{"formula": "orthorhombic niobium lead carbide Nb3PbC", "sg": "Cmcm, no. 63", "xc": "MS1", "remark": "doubtful: it includes the strain energy of another functional's geometry", "formation energy [eV/atom]": -0.2}
{"formula": "tetragonal Pt-Cu-Al compound PtCu3Al4", "sg": "P4/mmm, no. 123", "xc": "LDA", "density of states within about 0.2 eV of the Fermi energy [states/eV per atom]": 0.238}
{"formula": "monoclinic Mn-Fe-Co-Ni compound Mn6Fe3Co2Ni", "sg": "Cm, no. 8", "case": "+1.5% biaxial strain in the (001) plane, other dimensions held", "xc": "r2SCAN+rVV10", "density of states within about 0.4 eV of the Fermi energy [states/eV per atom]": 1.320}
{"formula": "monoclinic magnesium cadmium zinc telluride Mg2CdZnTe4", "sg": "Cm, no. 8", "case": "-0.5% uniaxial strain along [001]", "xc": "r²SCAN", "orientationally averaged effective hole mass (harmonic average) [m_e]": 0.399, "ΔE vs. the undeformed cell [meV per atom]": 0.130, "uniaxial stress (+ tensile, − compressive) [GPa]": -0.217}